Relaxed structures from a DFT study of interstitial In near the interface of amorphous Al2O3 on amorphous InGaZn4O7

They can include metastable forms and reference structures, such as a clean host or a free molecule. Learned potentials proposed many of the starting structures, and made any amorphous part.

A periodic cell (Al52Ga11In12O155Zn44, charge +3), relaxed in r2SCAN:
274
Lattice="11 0 0 0 11 0 0 0 25.5228" pbc="T T T"
Zn 3.506 4.454 0.11
Zn 0.479 1.123 0.153
Al 3.665 1.481 0.168
O 5.508 3.849 0.219
O 9.034 8.598 0.202
O 2.312 0.413 0.313
Al 10.657 4.417 0.334
Zn 5.072 8.749 0.276
Zn 1.997 7.065 0.43
Ga 6.635 0.56 0.502
O 6.941 9.782 0.473
O 3.209 8.822 0.848
In 6.686 5.451 1.086
Zn 10.695 8.879 1.149
O 2.896 5.686 1.44
O 5.845 7.397 1.419
Zn 8.651 2.144 1.591
O 3.948 1.995 1.824
O 8.443 6.409 1.832
O 10.464 1.509 1.893
In 7.73 8.449 1.945
O 10.818 4.443 2.125
O 6.841 1.248 2.198
O 7.747 3.745 2.189
O 0.926 7.693 2.175
Zn 4.301 6.638 2.398
In 5.662 3.021 2.514
Zn 1.297 5.681 2.628
Zn 2.526 8.962 2.749
O 5.415 5.102 2.92
O 9.664 9.317 2.885
Zn 10.798 10.991 3
Ga 3.026 0.971 3.097
Zn 0.331 2.774 3.19
O 1.703 10.648 3.17
In 8.95 4.816 3.502
O 7.054 9.422 3.622
Zn 6.314 0.326 3.81
Zn 10.649 7.806 3.788
O 3.811 7.892 3.763
O 4.407 10.978 3.795
O 2.106 2.408 3.862
O 5.186 2.653 4.537
O 1.952 5.435 4.457
Zn 5.38 8.807 4.538
Ga 8.666 9.978 4.61
O 10.176 3.33 4.712
Zn 5.786 5.758 4.718
O 9.945 6.223 4.733
O 10.268 0.095 4.888
In 3.27 3.735 4.964
O 0.986 8.338 5.074
O 7.606 5.018 5.221
Zn 2.642 7.229 5.211
O 7.639 0.395 5.291
Zn 1.032 10.293 5.407
O 6.38 7.357 5.612
O 9.056 8.512 5.617
Zn 4.339 0.516 5.695
In 0.312 4.826 5.726
Zn 9.439 1.621 5.897
Ga 8.145 6.829 5.906
O 4.6 4.884 6.005
O 2.502 0.266 6.231
In 6.435 3.288 6.194
O 5.148 9.779 6.183
O 1.833 3.581 6.652
In 10.727 7.998 6.837
O 3.318 7.767 6.919
Zn 6.678 10.85 6.949
O 5.421 1.472 7.051
Zn 1.54 1.626 7.099
O 8.163 2.452 7.113
Zn 5.42 8.221 7.323
O 0.572 6.137 7.383
O 0.775 9.614 7.488
Zn 2.847 9.613 7.477
O 10.7 1.527 7.572
O 8.854 6.971 7.688
Zn 4.661 5.215 7.92
O 6.18 4.047 8.173
Zn 2.357 6.784 8.239
O 6.784 9.586 8.41
Zn 9.68 2.879 8.529
Ga 1.974 3.849 8.535
Zn 4.251 1.204 8.586
O 5.62 6.773 8.563
Zn 0.029 10.932 8.689
Zn 6.968 2.364 8.783
O 2.564 2.13 8.876
Zn 7.226 5.595 8.941
Zn 10.208 5.711 8.943
O 3.88 10.317 8.957
O 3.119 5.137 9.111
O 8.745 4.47 9.298
In 8.351 8.517 9.273
O 0.369 4.026 9.371
O 9.521 10.179 9.691
O 2.284 7.785 9.813
O 5.703 1.388 9.938
O 8.546 2.048 10.058
Zn 5.67 10.222 10.073
O 10.377 7.188 10.185
O 1.171 -0.001 10.271
O 7.503 7.037 10.443
Zn 5.493 7.281 10.423
In 2.832 9.614 10.721
Ga 8.531 0.381 10.823
In 2.166 1.704 10.987
Ga 1.018 7.29 11.018
Ga 8.405 3.673 11.098
Zn 3.443 5.098 11.232
O 6.584 3.912 11.309
Zn 0.394 4.395 11.342
O 4.739 8.832 11.268
O 7.193 10.27 11.284
Ga 5.402 2.469 11.388
Zn 10.783 10.046 11.43
O 3.7 3.182 11.48
O 3.499 0.317 11.819
O 9.591 4.948 11.783
Zn 8.958 6.925 11.751
O 4.908 6.125 11.937
O 1.661 5.783 11.986
O 1.151 8.823 12.024
O 0.716 2.671 12.12
O 9.724 0.441 12.205
O 9.346 8.641 12.605
Zn 6.438 5.296 12.751
O 8.448 2.681 12.882
Zn 4.678 7.808 12.993
Zn 7.676 9.529 13.004
O 5.646 1.613 13.118
Ga 10.182 2.008 13.119
Al 4.123 0.51 13.428
O 7.975 6.195 13.6
Zn 9.636 5.251 13.748
Zn 10.948 8.576 13.652
O 2.947 7.508 13.849
Al 1.94 6.05 13.948
Ga 7.105 2.432 14.104
Zn 1.599 2.693 14.086
Zn 4.323 3.241 14.064
O 0.149 6.665 14.143
O 6.286 8.235 14.125
O 2.771 4.447 14.156
O 3.209 1.656 14.303
O 10.562 3.735 14.327
O 6.175 4.075 14.321
O 4.172 9.937 14.314
O 0.24 1.24 14.356
O 7.136 10.537 14.6
O 1.169 9.569 14.819
Al 2.796 8.879 14.93
Al 7.56 7.27 14.958
Al 5.705 9.671 15.249
Al 0.351 10.99 15.494
O 7.76 1.832 15.753
O 9.033 7.86 15.769
Al 8.062 0.121 15.931
O 1.721 5.932 15.871
Al 10.79 3.818 16.045
Al 5.88 4.742 16.05
O 4.382 5.745 16.02
Al 0.127 6.697 15.97
O 9.691 10.458 15.951
Al 2.945 4.503 16.071
O 1.52 3.257 16.179
O 4.609 3.255 16.172
O 6.955 6.323 16.323
O 5.247 0.125 16.525
O 10.036 5.424 16.537
O 3.138 8.379 16.582
O 6.125 8.772 16.731
O 7.348 4.098 16.943
Al 9.759 8.963 16.893
O 0.958 0.466 16.993
Al 4.849 1.767 17.106
O 9.884 2.857 17.125
O 0.312 8.115 17.065
Al 1.64 1.954 17.381
Al 8.442 5.393 17.438
Al 8.018 2.545 17.467
Al 3.622 6.495 17.483
O 7.591 10.804 17.64
Al 1.893 8.588 17.833
O 3.274 1.54 17.939
O 3.054 4.759 17.863
Al 6.457 7.436 17.893
Al 5.902 10.139 17.932
O 6.198 2.273 18.248
O 5.105 6.485 18.538
O 9.498 9.345 18.613
O 7.88 6.619 18.652
O 2.512 7.2 18.678
O 1.095 2.869 18.801
O 8.932 1.682 18.894
O 2.095 9.98 18.867
Al 10.225 2.974 18.973
O 9.055 4.374 18.984
Al 8.714 10.958 19.027
Al 3.202 0.303 19.218
O 5.996 8.8 19.175
O 4.968 0.064 19.268
Al 2.454 4.052 19.303
Al 5.721 3.116 19.717
Al 9.954 8.152 19.881
O 3.914 3.195 20.074
O 6.476 4.682 20.114
O 1.281 5.206 20.061
Al 8.244 5.453 20.133
O 0.681 8.264 20.143
Al 5.264 5.971 20.238
Al 2.111 6.901 20.377
O 9.623 6.563 20.517
Al 1.168 9.953 20.512
O 7.75 10.93 20.522
Al 6.058 0.374 20.688
Al 5.068 8.694 20.707
O 10.555 10.992 20.73
O 2.339 0.394 20.787
O 10.621 2.974 20.835
O 3.651 5.731 20.819
O 5.83 2.051 21.139
O 3.31 8.422 21.071
O 9.038 8.806 21.243
Al 0.645 4.302 21.384
O 5.909 7.226 21.389
Al 10.792 1.48 21.74
O 5.334 10.132 21.686
Al 4.146 2.705 21.842
Al 9.007 10.514 21.779
O 2.227 3.669 22.112
O 8.239 5.487 22.081
Al 8.95 7.238 22.108
O 1.788 6.66 22.205
O 1.151 9.748 22.4
O 9.223 1.306 22.497
Al 2.403 0.275 22.565
Al 3.304 5.416 22.604
O 3.941 1.19 22.763
O 4.702 4.129 22.842
Al 2.824 8.182 22.817
O 10.769 4.697 22.894
O 1.087 1.488 23.011
Al 8.936 4.341 23.193
O 4.1 6.938 23.345
Al 5.923 7.244 23.276
O 10.36 7.398 23.301
O 7.478 3.238 23.418
Al 5.091 10.652 23.42
O 6.97 0.063 23.461
O 7.787 7.749 23.45
O 9.333 9.945 23.477
Al 7.947 1.529 23.644
Al 0.767 6.228 23.647
Al 10.944 9.148 23.635
O 3.281 9.934 23.632
Al 1.661 3.193 23.817
Al 6.033 4.164 24.004
O 5.724 8.928 23.992
O 2.203 5.096 24.127
O 1.661 8.058 24.301
Al 7.72 9.433 24.265
O 6.438 5.844 24.383
O 3.069 2.801 24.797
O 9.063 4.636 24.981
O 5.03 0.535 25.132
O 0.387 3.02 25.112
In 9.051 6.716 25.053
Al 2.262 9.756 25.175
O 0.418 9.992 25.221
O 8.146 1.438 25.386
O 0.177 6.059 25.404

A periodic cell (Al52Ga11In12O155Zn44, charge +2, net moment 1 μB), relaxed in r2SCAN:
274
Lattice="11 0 0 0 11 0 0 0 25.5228" pbc="T T T"
O 2.322 0.407 0.136
Al 3.681 1.473 0.072
Zn 3.486 4.461 0.081
Zn 0.494 1.113 0.16
O 5.484 3.822 0.187
Al 10.669 4.4 0.317
O 8.959 8.585 0.255
Zn 5.044 8.715 0.269
Zn 1.97 7.078 0.435
Ga 6.584 0.553 0.547
O 6.873 9.773 0.512
O 3.189 8.826 0.813
In 6.665 5.419 1.071
Zn 10.656 8.918 1.165
O 2.88 5.684 1.421
O 5.823 7.367 1.409
Zn 8.642 2.132 1.575
O 3.985 1.903 1.752
O 8.428 6.384 1.823
O 10.453 1.488 1.86
In 7.685 8.409 2.002
O 10.818 4.43 2.103
O 6.842 1.237 2.22
O 7.722 3.73 2.16
O 0.904 7.692 2.155
Zn 4.281 6.612 2.41
In 5.637 3.002 2.517
Zn 1.29 5.666 2.629
Zn 2.505 8.952 2.734
O 5.396 5.08 2.918
O 9.642 9.31 2.906
Zn 10.796 10.994 3.015
Ga 3.038 0.956 3.068
O 1.703 10.658 3.06
Zn 0.329 2.764 3.171
In 8.932 4.789 3.497
O 7.035 9.417 3.655
Zn 6.312 0.328 3.838
O 2.127 2.417 3.796
Zn 10.645 7.788 3.779
O 3.791 7.891 3.752
O 4.405 10.955 3.791
O 5.168 2.612 4.539
O 1.93 5.437 4.463
Zn 5.338 8.821 4.553
Ga 8.667 9.975 4.631
O 10.165 3.314 4.688
Zn 5.778 5.757 4.718
O 9.897 6.235 4.741
O 10.274 0.097 4.895
In 3.255 3.733 4.964
O 0.977 8.35 5.061
O 7.585 4.996 5.212
Zn 2.623 7.223 5.209
O 7.641 0.393 5.308
Zn 1.011 10.293 5.456
O 6.383 7.359 5.605
Zn 4.345 0.565 5.677
In 0.286 4.819 5.74
O 9.041 8.537 5.683
Zn 9.443 1.635 5.894
Ga 8.155 6.82 5.895
O 4.61 4.862 6.008
O 2.507 0.282 6.209
In 6.439 3.29 6.193
O 5.108 9.791 6.207
O 1.835 3.577 6.657
In 10.737 8 6.844
O 3.33 7.755 6.909
Zn 6.668 10.85 6.957
O 5.431 1.48 7.061
Zn 1.548 1.628 7.11
O 8.173 2.458 7.119
Zn 5.439 8.208 7.314
O 0.583 6.147 7.399
Zn 2.92 9.626 7.434
O 0.81 9.61 7.493
O 10.707 1.517 7.579
O 8.831 6.933 7.699
Zn 4.672 5.212 7.921
O 6.197 4.054 8.179
Zn 2.367 6.795 8.244
O 6.783 9.586 8.416
Zn 9.69 2.882 8.525
Ga 1.984 3.855 8.537
Zn 4.26 1.213 8.592
O 5.63 6.773 8.567
Zn 0.044 10.922 8.691
Zn 6.979 2.368 8.784
O 2.574 2.135 8.891
Zn 7.258 5.611 8.909
Zn 10.228 5.707 8.947
O 3.892 10.327 8.963
O 3.134 5.138 9.12
In 8.362 8.51 9.243
O 8.76 4.47 9.312
O 0.386 4.022 9.39
O 9.529 10.169 9.697
O 2.32 7.771 9.836
O 5.711 1.395 9.945
O 8.559 2.049 10.059
Zn 5.687 10.226 10.081
O 10.401 7.181 10.198
O 1.178 10.998 10.28
O 7.521 7.05 10.446
Zn 5.513 7.284 10.425
In 2.845 9.618 10.715
Ga 8.548 0.385 10.823
In 2.172 1.708 10.994
Ga 1.041 7.286 11.03
Ga 8.417 3.677 11.098
Zn 3.461 5.105 11.224
O 6.597 3.912 11.324
O 4.755 8.839 11.269
O 7.198 10.299 11.308
Ga 5.414 2.474 11.394
Zn 0.407 4.398 11.354
Zn 10.79 10.032 11.429
O 3.712 3.187 11.508
Zn 8.976 6.937 11.749
O 3.499 0.319 11.832
O 9.602 4.95 11.795
O 4.924 6.131 11.945
O 1.681 5.782 12.004
O 1.171 8.823 12.033
O 0.73 2.674 12.14
O 9.744 0.439 12.204
O 9.377 8.646 12.622
Zn 6.455 5.299 12.757
O 8.454 2.669 12.879
Zn 4.707 7.82 12.992
Zn 7.72 9.555 13.013
O 5.65 1.618 13.129
Ga 10.19 2.005 13.126
Al 4.13 0.519 13.436
O 7.985 6.206 13.605
Zn 10.985 8.588 13.667
Zn 9.647 5.26 13.753
O 2.974 7.516 13.852
Al 1.96 6.061 13.957
Ga 7.115 2.431 14.107
Zn 1.604 2.691 14.102
Zn 4.327 3.253 14.056
O 0.168 6.668 14.149
O 6.307 8.256 14.132
O 2.769 4.449 14.174
O 3.217 1.659 14.32
O 10.547 3.727 14.335
O 6.187 4.078 14.33
O 4.203 9.952 14.329
O 0.243 1.24 14.373
O 7.184 10.561 14.608
O 1.212 9.588 14.836
Al 2.834 8.885 14.933
Al 7.571 7.278 14.966
Al 5.751 9.7 15.249
Al 0.363 10.992 15.514
O 7.774 1.851 15.756
O 9.051 7.837 15.786
O 1.743 5.962 15.887
O 9.709 10.432 15.94
Al 8.099 0.143 15.957
O 4.387 5.746 16.024
Al 0.128 6.699 15.974
Al 10.768 3.803 16.052
Al 2.948 4.506 16.081
Al 5.887 4.746 16.057
O 1.506 3.274 16.194
O 4.605 3.264 16.169
O 6.948 6.326 16.318
O 5.308 0.144 16.522
O 10.041 5.417 16.531
O 3.174 8.373 16.584
O 6.229 8.818 16.729
Al 9.75 8.957 16.916
O 0.91 0.505 17.026
O 7.349 4.105 16.979
O 0.319 8.13 17.05
Al 4.84 1.771 17.093
O 9.873 2.849 17.151
Al 1.615 1.984 17.411
Al 7.986 2.525 17.49
Al 8.453 5.402 17.452
Al 3.608 6.51 17.468
O 7.686 10.895 17.693
Al 1.896 8.587 17.803
O 3.26 1.535 17.907
O 3.061 4.769 17.871
Al 6.46 7.457 17.884
Al 6.007 10.186 17.938
O 6.168 2.283 18.245
O 5.087 6.531 18.533
O 7.857 6.629 18.648
O 9.479 9.341 18.627
O 2.481 7.201 18.666
O 1.089 2.908 18.83
O 2.097 9.979 18.823
O 8.867 1.793 18.974
Al 10.205 3.025 18.992
O 9.105 4.465 18.997
Al 8.884 0.039 19.156
O 4.967 0.073 19.226
Al 3.205 0.293 19.176
O 6.021 8.822 19.162
Al 2.455 4.098 19.329
Al 5.708 3.13 19.71
Al 9.928 8.249 19.952
O 3.904 3.189 20.059
O 6.47 4.693 20.1
O 1.244 5.237 20.064
Al 8.236 5.505 20.133
Al 5.253 5.976 20.218
O 0.664 8.312 20.169
O 10.546 0.096 20.419
Al 2.082 6.931 20.366
Al 1.107 10.033 20.428
O 9.571 6.659 20.541
O 7.706 10.95 20.509
Al 6.022 0.392 20.643
O 2.348 0.393 20.741
Al 5.071 8.686 20.669
O 3.636 5.707 20.782
O 10.568 2.996 20.854
O 5.809 2.057 21.131
O 3.324 8.392 21.052
O 9.01 8.892 21.34
Al 0.622 4.302 21.376
O 5.915 7.226 21.373
Al 10.733 1.428 21.646
O 5.314 10.131 21.638
Al 4.128 2.689 21.819
Al 8.596 10.51 22.011
O 2.223 3.691 22.081
O 8.231 5.503 22.077
Al 8.931 7.264 22.144
O 1.797 6.666 22.186
O 1.008 9.903 22.357
Al 2.348 0.284 22.524
O 9.203 1.237 22.48
Al 3.29 5.38 22.571
O 3.903 1.177 22.736
O 4.697 4.107 22.813
Al 2.886 8.126 22.802
O 1.048 1.533 22.921
O 10.765 4.73 22.883
Al 8.938 4.362 23.182
O 7.05 0.006 23.286
O 4.124 6.89 23.321
Al 5.933 7.221 23.267
O 10.356 7.428 23.313
O 7.487 3.236 23.396
Al 5.072 10.619 23.361
O 7.776 7.725 23.494
O 3.262 9.891 23.544
Al 7.938 1.536 23.643
Al 0.774 6.257 23.634
Al 10.893 9.199 23.595
O 9.27 9.938 23.603
Al 1.636 3.182 23.775
Al 6.019 4.145 23.984
O 5.717 8.922 23.983
O 2.191 5.098 24.101
O 1.688 8.043 24.251
O 6.424 5.816 24.366
Al 7.728 9.357 24.398
O 3.054 2.814 24.754
O 5.079 0.563 25.015
O 9.072 4.621 24.971
O 0.381 3.003 25.083
In 9.079 6.699 25.111
Al 2.246 9.72 25.105
O 0.407 9.947 25.211
O 8.08 1.403 25.373
O 0.18 6.055 25.393

A periodic cell (Al52Ga11In12O155Zn44, charge +3), relaxed in HSE06:
274
Lattice="11 0 0 0 11 0 0 0 25.5228" pbc="T T T"
O 2.221 0.305 0.023
Al 3.66 1.341 0.032
Zn 3.611 4.334 0.077
Zn 2.478 6.835 0.071
O 8.384 7.597 0.092
Zn 9.522 10.666 0.123
O 5.61 3.961 0.155
Zn 0.787 1.516 0.316
Al 10.661 4.59 0.353
Zn 5.071 8.586 0.375
In 7.364 5.697 0.508
O 6.988 9.703 0.549
Ga 6.628 0.477 0.557
In 10.427 7.863 0.74
O 3.188 8.764 0.723
O 3.021 5.622 1.391
Zn 8.643 2.377 1.477
O 6.025 7.156 1.462
O 4.02 1.882 1.68
O 10.46 1.574 1.79
O 9.627 9.622 1.787
O 6.923 1.431 2.082
O 7.789 4.103 2.055
O 10.866 4.486 2.137
In 7.738 8.416 2.099
In 5.723 3.237 2.318
O 0.88 7.617 2.27
Zn 4.431 6.53 2.432
Zn 1.415 5.719 2.57
O 9.051 6.844 2.608
Zn 2.416 8.9 2.604
Zn 10.814 10.848 2.774
O 1.747 10.694 2.934
Ga 3.103 0.961 3.045
Zn 0.373 2.786 3.184
O 4.837 4.878 3.328
In 9.025 4.881 3.625
O 3.829 7.946 3.639
O 7.097 9.669 3.585
O 4.471 0.038 3.833
O 2.223 2.455 3.769
Zn 10.517 7.608 3.805
Zn 6.335 0.736 3.912
O 5.656 2.579 4.359
Zn 5.349 8.967 4.449
O 1.968 5.458 4.456
O 10.183 0.011 4.636
O 10.208 3.291 4.689
In 3.414 3.87 4.707
Ga 8.539 10.063 4.747
Zn 5.74 5.75 4.849
O 0.919 8.324 4.992
O 10.022 6.106 5.128
Zn 2.63 7.328 5.114
O 7.584 5.074 5.201
O 9.106 8.433 5.28
Zn 0.856 10.245 5.428
O 7.657 0.472 5.474
O 6.365 7.422 5.519
Zn 4.216 0.421 5.745
In 0.433 4.743 5.796
Zn 9.431 1.661 5.895
Ga 8.119 6.849 5.869
O 4.67 4.659 6.096
O 2.369 0.185 6.197
In 6.447 3.247 6.223
O 5.165 9.773 6.179
O 1.897 3.557 6.674
In 10.715 7.836 6.744
O 3.264 7.771 6.876
O 5.306 1.498 6.998
Zn 6.571 10.905 7.04
Zn 1.573 1.639 7.1
O 8.185 2.501 7.162
Zn 5.355 8.205 7.287
O 0.624 9.534 7.428
O 10.701 1.489 7.514
O 0.612 6.082 7.494
Zn 2.708 9.582 7.515
O 8.821 7.159 7.62
Zn 4.694 5.142 7.991
O 6.249 4.059 8.217
Zn 2.379 6.775 8.256
O 5.627 6.774 8.534
O 6.742 9.635 8.469
Zn 4.246 1.202 8.612
Zn 9.727 2.867 8.557
Ga 1.997 3.841 8.557
Zn 0.007 10.889 8.675
O 2.558 2.118 8.905
Zn 7.026 2.419 8.856
O 3.826 10.316 8.916
Zn 7.271 5.612 8.963
O 3.136 5.129 9.136
Zn 10.312 5.682 9.055
In 8.328 8.565 9.236
O 8.803 4.503 9.325
O 0.413 3.957 9.447
O 9.505 10.181 9.715
O 2.302 7.805 9.818
O 5.712 1.41 9.936
O 8.598 2.07 10.089
Zn 5.695 10.259 10.137
O 10.439 7.165 10.264
O 1.165 10.989 10.251
O 7.542 7.08 10.419
Zn 5.519 7.292 10.407
In 2.844 9.632 10.708
Ga 8.574 0.409 10.867
In 2.141 1.7 11.005
Ga 8.444 3.684 11.141
Ga 1.084 7.294 11.068
O 4.753 8.851 11.241
O 6.616 3.911 11.322
Zn 3.475 5.106 11.275
Ga 5.412 2.483 11.399
Zn 0.439 4.39 11.437
Zn 10.796 10.007 11.442
O 7.214 10.35 11.354
O 3.709 3.184 11.493
O 3.496 0.329 11.809
O 9.624 4.943 11.838
Zn 8.988 6.956 11.759
O 4.953 6.152 11.942
O 1.711 5.793 12.036
O 1.209 8.834 12.056
O 9.793 0.449 12.214
O 0.74 2.653 12.193
O 9.425 8.657 12.649
Zn 6.467 5.296 12.781
O 8.446 2.64 12.883
Zn 4.726 7.852 12.988
Zn 7.765 9.578 13.04
O 5.64 1.625 13.117
Ga 10.183 2.001 13.174
Al 4.129 0.533 13.415
O 8.001 6.236 13.601
Zn 0.029 8.574 13.711
Zn 9.666 5.288 13.807
O 3.003 7.535 13.883
Al 2.009 6.077 14.049
Ga 7.106 2.417 14.116
Zn 4.3 3.261 14.076
O 6.342 8.314 14.096
Zn 1.577 2.663 14.173
O 2.706 4.428 14.233
O 0.223 6.655 14.242
O 3.206 1.657 14.293
O 6.172 4.061 14.331
O 4.224 9.976 14.319
O 10.489 3.71 14.394
O 0.195 1.248 14.457
O 7.206 10.628 14.606
Al 2.852 8.924 14.943
O 1.232 9.625 14.866
Al 7.559 7.302 14.97
Al 5.784 9.745 15.23
Al 0.355 10.993 15.586
O 7.783 1.876 15.766
O 9.02 7.814 15.85
Al 8.115 0.17 15.978
O 4.335 5.682 16.001
O 1.827 6.019 16.008
O 9.7 10.411 15.975
Al 10.727 3.754 16.108
Al 2.953 4.427 16.145
Al 5.875 4.759 16.052
Al 0.176 6.692 16.067
O 4.575 3.241 16.16
O 6.824 6.345 16.232
O 1.467 3.261 16.266
O 5.309 0.149 16.533
O 10.079 5.402 16.578
O 3.174 8.406 16.588
O 6.329 8.874 16.682
O 7.36 4.13 16.99
Al 9.707 8.949 16.971
O 0.876 0.532 17.096
Al 4.814 1.766 17.089
O 0.303 8.173 17.075
O 9.825 2.854 17.253
Al 3.468 6.498 17.37
Al 1.582 2.003 17.53
Al 7.936 2.516 17.52
Al 8.506 5.362 17.51
O 7.709 10.991 17.724
Al 6.395 7.439 17.778
Al 1.898 8.636 17.801
O 3.256 1.535 17.927
O 3.055 4.721 17.929
Al 6.051 10.214 17.93
O 6.137 2.3 18.21
O 4.98 6.571 18.417
O 7.741 6.574 18.567
O 2.383 7.187 18.616
O 9.454 9.414 18.68
O 2.176 10.007 18.832
O 1.063 2.931 18.944
O 8.761 1.877 19.096
Al 10.159 3.06 19.094
O 9.141 4.564 19.089
O 5.983 8.817 19.072
Al 8.912 0.119 19.216
Al 3.277 0.324 19.205
O 5.03 0.086 19.276
Al 2.468 4.169 19.456
Al 5.706 3.085 19.702
Al 5.135 5.92 20.037
O 3.91 3.105 20.106
O 6.403 4.68 20.06
O 1.102 5.274 20.072
Al 8.135 5.598 20.12
Al 9.965 8.488 20.071
O 0.686 8.379 20.173
O 10.663 0.217 20.282
Al 1.981 6.94 20.309
Al 1.173 10.113 20.395
O 9.251 6.999 20.481
Al 5.003 8.65 20.532
O 3.526 5.582 20.639
O 7.738 10.797 20.565
Al 6.063 0.315 20.735
O 2.439 0.408 20.773
O 10.482 3 20.966
O 3.274 8.357 20.962
O 5.873 2.019 21.125
O 5.773 7.146 21.165
Al 0.537 4.329 21.406
O 5.309 9.993 21.647
Al 10.738 1.395 21.66
O 9.524 9.184 21.69
Al 4.238 2.596 21.815
O 8.348 5.479 22.03
O 2.15 3.773 22.07
O 1.784 6.639 22.133
Al 8.958 7.221 22.191
Al 8.357 10.444 22.215
O 0.99 10.009 22.345
Al 3.239 5.341 22.479
Al 2.349 0.306 22.551
O 9.267 1.028 22.589
Al 2.901 8.097 22.701
O 3.948 1.144 22.795
O 4.666 4.045 22.802
O 1.068 1.591 22.934
O 7.557 7.953 22.911
O 10.78 4.787 22.971
Al 5.887 7.209 22.999
O 6.876 0.249 23.104
O 4.127 6.85 23.178
Al 10.636 9.216 23.246
Al 8.969 4.523 23.331
O 10.359 7.433 23.285
Al 5.068 10.575 23.359
O 7.561 3.292 23.473
O 3.26 9.851 23.495
Al 7.937 1.586 23.587
Al 0.76 6.331 23.623
Al 1.637 3.266 23.754
Al 6.02 4.18 23.911
O 8.945 9.826 23.965
O 2.277 5.129 24.113
O 6.47 5.855 24.082
O 5.71 8.819 24.091
O 1.823 7.926 24.178
Al 7.56 8.782 24.497
O 2.985 2.73 24.8
O 0.239 9.607 25.029
Al 2.125 9.584 24.987
O 5.095 0.441 25.073
O 0.404 3.211 25.095
O 9.054 4.713 25.118
O 8.246 1.251 25.33
O 0.335 6.16 25.444
